| Compound | System | Functional | Remark | Result |
|---|---|---|---|---|
| two-atom system of uncharged H and Ga in free space | lowest-lying state found, classical elastic scattering, repulsive part of the interaction, vs. relative kinetic energy | scalar-relativistic LDA | not checked against measurements | momentum-transfer cross section (at 100 eV) 0.803 Å²; momentum-transfer cross section (at 300 eV) 0.359 Å²; momentum-transfer cross section (at 1000 eV) 0.130 Å²; momentum-transfer cross section (at 3000 eV) 0.0403 Å² |
| two-atom system of uncharged Sc and Rb in free space | lowest-lying state found, classical elastic scattering, repulsive part of the interaction, vs. relative kinetic energy | scalar-relativistic CCSD(T) | not checked against measurements | momentum-transfer cross section (at 100 eV) 4.40 Å²; momentum-transfer cross section (at 300 eV) 2.56 Å²; momentum-transfer cross section (at 1000 eV) 1.26 Å² |
| two-atom system of uncharged Cd and La in free space | lowest-lying state found, classical elastic scattering, repulsive part of the interaction, vs. relative kinetic energy | scalar-relativistic PBE0 | not checked against measurements | momentum-transfer cross section (at 100 eV) 5.61 Å²; momentum-transfer cross section (at 300 eV) 3.58 Å²; momentum-transfer cross section (at 1000 eV) 2.06 Å²; momentum-transfer cross section (at 3000 eV) 1.11 Å² |
| two-atom system of uncharged In and Pt in free space | lowest-lying state found, classical elastic scattering, repulsive part of the interaction, vs. relative kinetic energy | scalar-relativistic r²SCAN | not checked against measurements | momentum-transfer cross section (at 100 eV) 5.61 Å²; momentum-transfer cross section (at 300 eV) 3.71 Å²; momentum-transfer cross section (at 1000 eV) 2.14 Å²; momentum-transfer cross section (at 3000 eV) 1.21 Å² |
| an isolated pair of neutral Ga and Bi atoms | lowest electronic state found, classical scattering by the repulsive part of the potential, by centre-of-mass energy | scalar-relativistic LDA | not checked against measurements | momentum-transfer cross section (at 100 eV) 4.80 Å²; momentum-transfer cross section (at 300 eV) 3.15 Å²; momentum-transfer cross section (at 1000 eV) 1.81 Å²; momentum-transfer cross section (at 3000 eV) 0.999 Å² |
| two-atom system of uncharged Co and Au in free space | lowest-lying state found, classical elastic scattering, repulsive part of the interaction, vs. relative kinetic energy | scalar-relativistic r²SCAN | not checked against measurements | momentum-transfer cross section (at 100 eV) 4.39 Å²; momentum-transfer cross section (at 300 eV) 2.81 Å²; momentum-transfer cross section (at 1000 eV) 1.61 Å²; momentum-transfer cross section (at 3000 eV) 0.905 Å² |
| an isolated pair of neutral F and Zn atoms | lowest electronic state found, classical scattering by the repulsive part of the potential, by centre-of-mass energy | scalar-relativistic LDA | not checked against measurements | momentum-transfer cross section (at 100 eV) 2.40 Å²; momentum-transfer cross section (at 300 eV) 1.38 Å²; momentum-transfer cross section (at 1000 eV) 0.662 Å²; momentum-transfer cross section (at 3000 eV) 0.305 Å² |
| two-atom system of uncharged C and S in free space | lowest-lying state found, classical elastic scattering, repulsive part of the interaction, vs. relative kinetic energy | scalar-relativistic ωB97M-V | not checked against measurements | momentum-transfer cross section (at 100 eV) 1.96 Å²; momentum-transfer cross section (at 300 eV) 1.01 Å²; momentum-transfer cross section (at 1000 eV) 0.407 Å² |
| two-atom system of uncharged Mg and Hg in free space | lowest-lying state found, classical elastic scattering, repulsive part of the interaction, vs. relative kinetic energy | scalar-relativistic Hartree-Fock | not checked against measurements | momentum-transfer cross section (at 100 eV) 4.06 Å²; momentum-transfer cross section (at 300 eV) 2.45 Å²; momentum-transfer cross section (at 1000 eV) 1.25 Å²; momentum-transfer cross section (at 3000 eV) 0.624 Å² |
| two-atom system of uncharged Mg and Sn in free space | lowest-lying state found, classical elastic scattering, repulsive part of the interaction, vs. relative kinetic energy | scalar-relativistic LDA | not checked against measurements | momentum-transfer cross section (at 100 eV) 3.72 Å²; momentum-transfer cross section (at 300 eV) 2.25 Å²; momentum-transfer cross section (at 1000 eV) 1.11 Å²; momentum-transfer cross section (at 3000 eV) 0.528 Å² |
| two-atom system of uncharged Ti and Os in free space | lowest-lying state found, classical elastic scattering, repulsive part of the interaction, vs. relative kinetic energy | scalar-relativistic PBE0 | not checked against measurements | momentum-transfer cross section (at 100 eV) 3.88 Å²; momentum-transfer cross section (at 300 eV) 2.60 Å²; momentum-transfer cross section (at 1000 eV) 1.51 Å²; momentum-transfer cross section (at 3000 eV) 0.814 Å² |
| two-atom system of uncharged Cl and Sn in free space | lowest-lying state found, classical elastic scattering, repulsive part of the interaction, vs. relative kinetic energy | scalar-relativistic MP2 | not checked against measurements | momentum-transfer cross section (at 100 eV) 4.33 Å²; momentum-transfer cross section (at 300 eV) 2.57 Å² |